* Mo–ligand bond breaking in Mo(N(CH3)2)4* to form Mo(N(CH3)2)3* and N(CH3)2* on the Si-terminated Mo3Si(110) slab: harmonic transition-state theory on RPBE//rev-vdW-DF2 (remark: an adsorbed state has a lower form, perhaps behind a barrier; no saddle was found on the path) log10(k_f/s⁻¹) at 200 °C 7.7, log10(k_f/s⁻¹) at 300 °C 8.7, log10(k_f/s⁻¹) at 400 °C 9.5
* amorphous ZrO2 on amorphous Al2O3, O atom (bonded to 2 Al at 1.86 to 1.92 Å and 2 Zr at 2.16 to 2.25 Å; 0.2 Å into the amorphous ZrO2 from the interface) in a stack: HSE06 ΔSCF (remark: atoms' shifts narrowly missed their lab check; one small model of the interface) core-level shift (CLS) of O 1s from its mean binding energy at interior sites of the amorphous ZrO2 1.37 eV
* surface reaction SiF_ads + H_ads → HF_ads + Si_ads on Ir(211): optB88-vdW//rev-vdW-DF2 (remark: not checked against measurements) ΔE_r (each adsorbed species calculated separately) 2.06 eV
* gas-phase reaction Hf(MeCp)(OiPr)3 → Hf(MeCp)(OiPr)2 + OiPr: ωB97M(2)//PBE0-D3(BJ) (remark: not checked against measurements) DH_298 (bond dissociation enthalpy) 480.1 kJ/mol
* O3≡Si• dangling bond near the SiO2/Si0.5Ge0.5(001) interface, with the Si0.5Ge0.5 pseudomorphically strained to Si, 3.6 Å into the amorphous SiO2 from interface 2, total charge 0, reaction: Si• + HF → Si-F + H: LC-ωPBE + transition-state theory with a kT/h prefactor (remark: one path at one site in one model; the released atom ends up bonded, not free; not checked against measurements) lg(k_f/s⁻¹), ZPE-corrected, at 125 °C 1.4, lg(k_f/s⁻¹), ZPE-corrected, at 400 °C 6.3
* HfCp(NMe2)3 adsorbed on bare NiAl(110), associative (non-dissociative) adsorption at 1.08 nm⁻²: rev-vdW-DF2 (remark: the same calculation in r2SCAN+rVV10 missed its lab check) adsorption energy, negative when adsorption is favourable -1.08 eV
* cubic In3La (Pm-3m), geometry optimized at the r²SCAN level: r²SCAN + Boltzmann transport with a constant mean free path (remark: this method missed its lab check; the mean Hall coefficient's sign depends on the scattering that is assumed; the bands' parts of the mean Hall coefficient nearly cancel, so unequal scattering could change even its sign) ordinary low-field Hall coefficient R_H at 295 K (negative for electrons) 0.314 ×10⁻¹⁰ m³/C
* cubic Pt (Fm-3m), N interstitial migration: r²SCAN + harmonic transition-state theory (remark: this method missed its lab check on diffusivities; run without spin, though r2SCAN would give the crystal moments) common logarithm of the diffusion constant in m² s⁻¹ at 100 °C -30.2, common logarithm of the diffusion constant in m² s⁻¹ at 400 °C -19.5, common logarithm of the diffusion constant in m² s⁻¹ at 800 °C -14.5, activation energy for diffusion from the Arrhenius slope at 400 °C 1.78 eV, base-10 logarithm of the Arrhenius prefactor for diffusion in m²/s at 400 °C -6.2
* orthorhombic SiY (Cmcm), interstitial O (O(i)): LAK + defect scattering theory (remark: not checked against measurements) orientationally averaged specific residual resistivity (dilute limit) 33.5 μΩ cm per at.%
* bixbyite In2O3, Al incorporated on the In sublattice (Al(In)), charge +1, spin 1/2, on the In site with 6 O at a mean 2.19 Å, about C2 symmetry, nucleus: In with 6 O at 2.16 to 2.33 Å, 2.33 Å from the atom with the most spin, mean of 2 alike: DD-PBE0 on HSE06 geometries (remark: the isotropic part lacks core polarization) Fermi contact hyperfine parameter a of ¹¹⁵In -36.6 MHz, anisotropic ¹¹⁵In hyperfine interaction constant b (A∥ = a + 2b) -1.44 MHz
* gas-phase dissociative ionization e⁻ + Rh(NMe2)2 → Rh(NMe2)⁺ + NMe2 + 2 e⁻: PBE0-D3(BJ)//ωB97X-D3(BJ) (remark: not checked against measurements; a ground state's spin is unsure) thermochemical reaction threshold ΔE(0 K) 9.27 eV
* a-SiCN:H with 39 at.% H (modeled as Si36N22C28H54), reaction Si-H + H2O → Si-OH + H2 of one molecule with one Si-H bond, attack at Si with 1 H, 1 N and 2 C nearest neighbors, breaking a typical 1.5 Å bond to H, itself attached to 1 Si: rev-vdW-DF2 on r²SCAN+rVV10 geometries (remark: not checked against measurements; the glass is a bond-switching model) energy of the molecular precursor state relative to the gas-phase molecule plus the empty glass -0.43 eV
* an O vacancy in a stack of amorphous SiO2 between Mo(110) electrodes with 1.8 more O per nm², 5.6 Å from the electrode's outer plane at interface 1, in the amorphous SiO2, at a site bonded to 2 Si, 8.9×10¹³ per cm²: LAK (remark: one site in one model) defect charge state q at the Fermi level of the electrode 0.00 e, defect-to-electrode electron transfer (Bader charge analysis) -0.10
* atomic O adsorbed on Ru(0001) precovered with 11.8 O per nm², 1.02 nm² cell: optB88-vdW//rev-vdW-DF2 (remark: the same calculation in rev-vdW-DF2 missed its lab check on clean surfaces) formation energy ΔE_f with respect to gaseous H2O and H2 0.54 eV, adsorption energy penalty vs. the clean surface (positive = weaker binding) 1.22 eV
* unimolecular decomposition of the free MoOBr3 cation to Br + MoOBr2⁺: ωB97M-V//ωB97X-D3(BJ) (remark: not checked against measurements) reaction energy for dissociation at 0 K 3.10 eV
* monoclinic ZrO2 (P21/c), vacancy of O next to a vacancy of O, charge +1, spin 1/2, on the O site with 4 Zr at a mean 2.21 Å and the O site with 3 Zr at a mean 2.09 Å, about C1 symmetry, nucleus: Zr with 6 O at 2.03 to 2.26 Å, with the most spin: DD-PBE0 on HSE06 geometries (remark: hardly checked against measurements for such a metal; much of the isotropic part may be the PAW potential's error; the isotropic part is numerically unsure by about 3 MHz; the orbital term is left out, and may be large; the isotropic part lacks core polarization) a_iso(⁹¹Zr) -66.5 MHz
* the gas-phase reaction AlF2I → AlF2 + I: optB88-vdW//PBE0-D3(BJ) (remark: not checked against measurements) Δ_rH(298 K) 311.5 kJ/mol
* otherwise H-covered 4H-SiC(000-1) with bilayer steps, reaction SiH2(g) + CH3* → CH2(SiH3)* (insertion in a surface bond) at a surface Si atom at a step's edge, a neighbouring Si bears H, 2.62 nm² cell: rev-vdW-DF2//r²SCAN+rVV10 (remark: not checked against measurements; a structure isn't fully relaxed) transition-state energy relative to the separated reactants 0.40 eV
* orthorhombic NiSi (Pmmn), (110) top surface, current along [1-10], single crystal, fully diffuse surfaces, setting with a < b: r²SCAN + a Boltzmann size-effect model (remark: not checked against measurements; its bulk resistivity comes from a calculation that missed its lab check) electrical resistivity as a 5 nm thin film at 295 K 24.2 μΩ-cm, electrical resistivity as a 10 nm thin film at 295 K 18.1 μΩ-cm, electrical resistivity as a 20 nm thin film at 295 K 14.6 μΩ-cm
* OH-terminated wz-CoO(0001), 5.7 bridge-bonded OH per nm², a model for cobalt's native oxide, reaction [C6H6N]* + Ru(EtCp)2 → EtCp* + [C6H6N]Ru(EtCp) (Ru(EtCp)2 = bis(ethylcyclopentadienyl)ruthenium) at a full inhibitor layer of aniline (bound by aniline + OH* → C6H6N* + H2O; 3.6 per nm²), less one molecule per cell,, A = 1.40 nm², P = 10 Pa: transition-state theory on HSE06-D3(BJ)//r²SCAN+rVV10 (remark: not checked against measurements; from a constrained structure, not a true saddle; with estimated vibrations) log10 of the net rate per site in s⁻¹ at 150 °C, ignoring competing reactions -35.8, log10 of the net rate per site in s⁻¹ at 250 °C, ignoring competing reactions -28.4, log10 of the net rate per site in s⁻¹ at 350 °C, ignoring competing reactions -23.3
* two-atom system of uncharged O and Rb in free space, lowest-energy state found, with respect to the isolated atoms: scalar-relativistic PBE0 (remark: not checked against measurements) interaction energy at a separation of 1.6 Å 0.491 eV, interaction energy at a separation of 1.8 Å -1.616 eV, interaction energy at a separation of 2 Å -2.557 eV
* amorphous HfO2 surface bearing 6.7 OH groups per nm², reaction Hf(NMe2)4 → HfC8H24N4(H)* (in which the surface's O-H bond parts, with what it took from the surface in brackets; Hf(NMe2)4 = tetrakis(dimethylamido)hafnium) at a full inhibitor layer of (diethylamino)trimethylsilane (bound by SiMe3(NEt2) + H* → SiC3H9* + C4H11N; 2.5 per nm²), slab cell with a surface area of 1.19 nm²: r²SCAN+rVV10 (remark: not checked against measurements; one patch of a glass that a learned potential made) transition-state energy relative to the separated reactants -0.55 eV, energy barrier with respect to the adsorbed state 0.33 eV, increase in TS energy caused by the inhibitor, relative to the uninhibited surface, each at its best site 1.90 eV
* wurtzite AlN, H–N complex (H(i)–N(i)), lowest-energy configuration for each charge state: HSE06 (remark: not checked against measurements) algebraically smallest eigenvalue of P_ij, the elastic dipole tensor, in the -2 charge state with E_F at the valence-band edge (positive if the crystal expands) 4.4 eV, elastic dipole P_mid (intermediate eigenvalue, positive for outward expansion of the crystal), charge -2, E_F = VBM 24.9 eV, largest eigenvalue of the defect force-dipole tensor at charge -2, with the Fermi level at the valence band edge (positive when the defect expands the lattice) 25.2 eV
* single Cu adatom on a pseudomorphic Pd monolayer on Cu(100): RPBE (remark: not checked against measurements; the adatom is partly embedded, or the surface buckles under it; the added element's arrangement is assumed) adatom migration barrier for hopping in the most favourable direction 0.631 eV
* amorphous Ga-Zn-O with Ga:Zn = 1:2, O atom (bonded to 4 Zn at 1.93 to 2.02 Å), sample 2, generated by quenching, no defect introduced: HSE06 on r²SCAN geometries (remark: such values missed their lab check; a learned potential made the glass) C_Q(¹⁷O) -2.57 MHz
* cubic CaCu4In (F-43m): r²SCAN+SOC (remark: not checked against measurements) squared Drude plasma energy 26.2 eV²
* perovskite cell of 8 CaTiO3 units with co-substitution of 1 Ca by La and 1 Ti by Al, single SQS, zero stress, space group P1: r²SCAN+rVV10 (remark: not checked against measurements) avg. bond distance for Ca 2.487 angstrom, shortest nearest-neighbour bond length at Ca sites 2.323 angstrom, effective CN of Ca atoms 7.9, maximum atomic displacement of Ca relative to its ideal position 0.27 angstrom, avg. bond distance for La 2.555 angstrom, shortest nearest-neighbour bond length at La sites 2.387 angstrom
* gaseous HfFCl3, name: trichlorofluorohafnium: binary-encounter-Bethe (BEB) theory on Hartree-Fock orbitals with an ωB97M-V threshold (remark: not checked against measurements; Hartree-Fock's electronic state may differ from DFT's) total electron-impact ionization cross section at 200 eV 10.1 Å², total electron-impact ionization cross section at 500 eV 6.01 Å², total electron-impact ionization cross section at 1000 eV 3.67 Å²
* atomic Cl adsorbed on α-cristobalite SiO2(101) with 4.9 NH2 per nm², adsorbate surface density 0.61 × 10¹⁸ m⁻²: HSE06-D3//r²SCAN+rVV10 (remark: not checked against measurements; the surface is metastable, as it has a lower form) adsorption energy, negative when adsorption is favourable -0.82 eV, E(adsorbate/surface) − E(surface) − ½E(Cl2) 0.50 eV
* clean TiN(100), reaction [C4H12NSi]* + Hf(NMe2)4 → NMe2* + [C4H12NSi]Hf(NMe2)3* (Hf(NMe2)4 = tetrakis(dimethylamido)hafnium) at a full inhibitor layer of bis(dimethylamino)dimethylsilane (bound by SiMe2(NMe2)2 → SiC4H12N* + C2H6N*; 1.1 per nm²), slab cell with a surface area of 1.78 nm²: r²SCAN+rVV10 (remark: an unconfirmed saddle; other bonds change too) partial charge of the reacting Ti atom at the transition state from Bader analysis 1.90 e, partial charge of the reacting Hf atom at the transition state from Bader analysis 2.40 e
* Cl_O defect in a-In-Ga-Zn-O with a cation ratio of In:Ga:Zn = 1:1:4: HSE06 (remark: a learned potential made the glass; not checked against measurements; the sites that gave a value needn't be typical) standard deviation σ of the site-resolved reaction energies for filling oxygen vacancies of charge 0 from ½Cl2 to give defects of charge +1 with the Fermi level at the bottom of the conduction band 0.12 eV, standard deviation σ of the site-resolved reaction energies for filling oxygen vacancies of charge +2 from ½Cl2 to give defects of charge +1 with the Fermi level at the bottom of the conduction band 0.27 eV
* the gas-phase dissociative ionization e⁻ + SiH3(SiMe3) → SiH3 + SiMe3⁺ + 2 e⁻: ωB97M-V//ωB97X-D3(BJ) (remark: not checked against measurements) thermochemical reaction threshold ΔE(0 K) 9.46 eV